Computed values

calcite-type FeBO₃
functional: DFT (PBE)
remark: the highest polar mode's
TO(Γ) frequency: 1148 cm⁻¹

chalcopyrite CuGaS₂
functional: DFT (PBE)
remark: the highest polar mode's
TO(Γ) frequency: 339 cm⁻¹

double perovskite Cs2NaFeCl6 (Fm-3m)
functional: r²SCAN+D3
remark: the highest polar mode's
TO(Γ) frequency: 252 cm⁻¹

γ-CuI
functional: revPBE
TO(Γ) frequency: 109 cm⁻¹
experimental value: zone-centre TO phonon = 128 cm⁻¹ (zinc blende, 190 K, Raman)

CuAs2O4 (P42/mbc)
functional: DFT (PBE)
remark: the highest polar mode's
TO(Γ) frequency: 707 cm⁻¹

pyrochlore Y₂Ti₂O₇
functional: revPBE
remark: the highest polar mode's
TO(Γ) frequency: 509 cm⁻¹

alpha-CsCl
functional: optB88-vdW
TO(Γ) frequency: 102 cm⁻¹
experimental value: zone-centre TO phonon = 99 cm⁻¹ (infrared reflectivity oscillator fit)

Ca₁₂Al₁₄O₃₃ (I-4)
functional: DFT (PBEsol)
remark: the highest polar mode's
TO(Γ) frequency: 910 cm⁻¹

CsCl-type TlCl
functional: DFT (PBE)
remark: too near zero to be told from an imaginary frequency
TO(Γ) frequency: 17.9 cm⁻¹
experimental value: zone-centre TO phonon = 62.8 cm⁻¹ (infrared absorption maximum)

rock-salt LiBr (Fm-3m)
functional: DFT (r2SCAN)
TO(Γ) frequency: 158 cm⁻¹
experimental value: zone-centre TO phonon = 170.9 cm⁻¹ (300 K)

AlN (F-43m)
functional: DFT (PBE)
TO(Γ) frequency: 635 cm⁻¹
experimental value: zone-centre TO phonon = 655 cm⁻¹ (zincblende)

alpha-Sn
functional: r²SCAN+D3
TO(Γ) frequency: 192 cm⁻¹
long-wavelength LO phonon frequency ωLO: 192 cm⁻¹
experimental value: zone-centre TO phonon = 6 THz (α (diamond type)), zone-centre LO phonon = 197 cm⁻¹ (α-Sn, diamond structure, degenerate with TO)